DFT results

SevenNet-l3i5 (machine-learned potential) run on Al3RhRu2 (Cmmm, #65), in the unit cell of Ru2NiAl3 finished: lowest optical phonon frequency at Γ (imaginary shown as negative) = 98.35 cm-1
DFT-PBEsol run on Cs2GaInSe4 (C2, #5) finished: electron effective mass m* = 0.27 m_0
MACE-MPA-0 (machine-learned potential) run on CIn2O (I-42d, #122) finished: average volume per atom = 16.5 A^3/atom
DFT-r2SCAN run on Hf6NiSb2 (P-62m, #189) finished: average volume per atom = 20.5 A^3/atom
MACE-MPA-0+D3(BJ) (machine-learned potential) run on AuPSSe (P1, #1) finished: formation energy from the elements = -0.10 eV atom⁻¹
HSE06+D3 run on N (P63/mmc), +4.5% uniaxial strain along [11-20] (remark: doubtful: two programs disagree under rev-vdW-DF2) finished: lattice parameter c = 7.357 Å [expt.: unstrained N2 (β, A3, P63/mmc): a = 4.04, c = 6.62 Å (40 K)]
DFT-PBEsol run on BaGe2Rh2 (I4/mmm, #139) finished: DOS within ~0.2 eV of E_F = 0.291 states/eV per atom, direction-averaged Drude plasma frequency = 3.336 eV, unscreened plasma energy in the basal plane = 2.846 eV, Drude plasma energy ħω_p along the c axis = 4.145 eV, directionally averaged resistivity–mean free path product = 27.30 10⁻¹⁶ Ω m², ρλ perpendicular to the c-axis = 31.95 10⁻¹⁶ Ω m²
DFT-HSE06 run on Lu2MgO6Ti (R-3, #148) finished: average volume per atom = 11.5 A^3/atom
TASK run on AlGaInP3 (P3m1, #156), (0001) biaxial strain, ε = +1.5% finished: calculated min. direct gap = 1.998 eV
DFT-PBEsol run on Ti2NbAl3 (Cmmm) finished: average volume per atom = 15.9 A^3/atom
DFT-PBEsol run on Hf3TaCN3 (Pmmm) (remark: without LO-TO splitting) finished: maximum zone-center phonon frequency (no LO-TO splitting) = 629 cm-1
DFT-PBEsol run on AgMgNaSiTe4 (I-4, #82) finished: average volume per atom = 32.0 A^3/atom
DFT-r2SCAN run on Ag2Hg2P2Se5S3 (P1) finished: hole conductivity effective mass (directional harmonic mean) = 0.714 m_0, frequency of the highest optical mode at Γ in the computed cell = 524.2 cm-1, mixing energy relative to AgHgPS4 and AgHgPSe4 in the Pc structure = 1.737 meV per atom
GFN1-xTB (tight binding) run on Ga5Al3P8 (P3m1) finished: average volume per atom = 22.1 A^3/atom
DFT-r2SCAN run on Na2LaO6I (R-3) finished: lattice parameter a = 5.829 Å, lattice parameter c = 14.10 Å, crystal density = 4.896 g/cc, average nearest-neighbor distance ⟨d_NN⟩ = 2.032 Å, min. La–1NN distance = 2.389 Å, distance from lanthanum to the furthest atom in its first coordination sphere = 2.389 Å
DFT-HSE06 run on MnPt8 (I4/mmm, #139), +4.5% shear deformation between [100] and [001] finished: net magnetization = 0.79 μB/atom